Computed values

Within r2SCAN+rVV10, the band of the bend of OH bonded to Si (mixed with the Si-O stretch of OH bonded to Si; motion of the slab's own bonds; the 3rd highest in wavenumber of 3 such; one mode per cell) at the reacting site after the step O-H* + SiH3(NiPr2) → O-SiH3* + HNiPr2 on amorphous SiO2 surface model (OH coverage = 4.1 nm⁻²) (1.5 nm² surface cell) (remark: one small patch, and a learned potential made the glass; the product may have lower forms; less sure, as it couples to atoms that were held) is found to have a participation of the named motion in the band of 52 %.
Within r2SCAN+rVV10, the band of the rock of CH3 bonded to C (mixed with the N-C stretch of CH3 bonded to N; the lower in wavenumber of 2 such; one mode per cell) at the reacting site after the step Si-H* + Hf(NEtMe)4 → Si-NEtMe* + HfH(NEtMe)3 on Si(100)-(2×1), with one H on each dimer atom (1.2 nm² cell) (remark: the product may have lower forms) is found to have a participation of the named motion in the band of 22 %.